We ran PBEsol (partly with r2SCAN force constants) + T-matrix and Boltzmann transport on interstitial Ni in α-Ga2O3 (R-3c) (charge +2, 2 unpaired electrons, no free-carrier scattering, 1e20 defects/cm³, averaged over directions) (remark: the same calculation in r2SCAN missed its lab check on dopants that give free carriers; the defect's scattering is probably a little low; leaves out scattering by the defect's spin or reorientation) and found that its lattice thermal conductivity at 300 K with a boundary scattering length of 20 nm is 4.89 W/(m·K), its lattice thermal conductivity at 300 K with a boundary scattering length of 100 nm is 7.13 W/(m·K) and its lattice thermal conductivity at 300 K with a boundary scattering length of 1000 nm is 10.3 W/(m·K).
We ran r2SCAN + T-matrix and Boltzmann transport on the $\mathrm{C_{Be}}$ defect in wurtzite beryllium monoxide (q = -2, C relaxed off-site to a vacancy–interstitial-like geometry, no electron–phonon scattering, defect density 1e20 cm⁻³, isotropic average) (remark: this method missed its lab check on dopants that give free carriers; the defect's scattering is probably a little low) and found that its κ$_{lat}$ at 300 K with the defect modeled as a pure force-constant perturbation is 122 W/(m·K).